Simulation summary

According to PBEsol, Sr$_{2}$Ag$_{2}$In (#15) has an atomic volume of 27.3 Å3/atom. According to PBEsol, Hg2SiS4 (I-42m) has a static dielectric constant ε$_{0}$ of 16.1. At the r2SCAN level, the (10-11) surface of IrRhPd (P-3m1) (9.2 Å film) shows a workfunction of 5.15 eV. At the SevenNet-l3i5 (machine-learned potential) level, a (101) slab of Y$_{5}$Sn$_{3}$ (#140) (d$_{slab}$ = 10.8 Å) shows a surface energy of 0.68 J/m^2.